Calculated properties

r2SCAN run on CrSb2S4Br [C2/m] finished: largest atomic moment = 2.78 μB, magnetisation = 0.00 T, lead of parallel spins over the best other order = -2 meV per magnetic atom
r2SCAN run on Y6IrHg5 [Immm] finished: magnetic moment = 0.00 μB/atom
r2SCAN run on Mg2ZnO3 [P-3m1] finished: volume = 9.4 Å³/atom
Boltzmann equation in r²SCAN run on BaBS3 [P21/c], temperature: 300 finished: mean lattice thermal conductivity at 300 K by the Boltzmann equation in r2SCAN = 0.99 W/(m K), lattice thermal conductivity in r2SCAN at 300 K in the worst direction = 0.53 W/(m K), ratio of the lattice thermal conductivity in r2SCAN at 300 K in the best direction to that in the worst = 3.06, mean width of the phonons, as a share of their frequency, in r2SCAN at 300 K = 3.9 %, share of the lattice thermal conductivity that is tunnelling between modes at 300 K by the Boltzmann equation in r2SCAN = 17.50 %
r²SCAN+rVV10 run on beta-mercuric chromate (021), ISPIN = 1 finished: surface energy = 0.44 J/m2
r²SCAN+rVV10 run on Li3HoP2 [P-3m1] (remark: 4f moments left out) finished: magnetic moment = 0.00 μB/atom
r2SCAN run on IrPt2Au [P4/mmm] finished: spin polarisation of the current, negative for the minority spin = 0.00 %, lowest plasma frequency of any direction = 4.45 eV, highest plasma frequency of any direction = 6.11 eV, resistivity times mean free path = 8.4 10⁻¹⁶ Ω m², resistivity times mean free path, along the best axis = 7.0 10⁻¹⁶ Ω m², resistivity times mean free path, along the worst axis = 14.3 10⁻¹⁶ Ω m²
r²SCAN+rVV10 run on NaSn2As2 [R-3m] finished: plasma frequency along a = 3.06 eV, plasma frequency along b = 3.06 eV, plasma frequency along c = 1.97 eV, highest plasma frequency of any direction = 3.06 eV
HSE06 run on GeSiO4 [P3121] finished: calculated least direct gap = 6.61 eV
r2SCAN run on MnPd7Ge2 [I4/mmm] finished: largest atomic moment = 4.27 μB, magnetisation = 0.00 T, size of the spin polarisation at Fermi level = 0.00 %, lead of parallel spins over the best other order = -25 meV per magnetic atom
an optimally tuned hybrid (PBE-based) run on otavite (CdCO3) [R-3c] finished: tuned share of exact exchange at short range = 31.7 %, spread of the Wannier function that it's tuned on = 2.27 Å²
r2SCAN run on CaCuGe [P-6m2] finished: magnetic moment = 0.00 μB/atom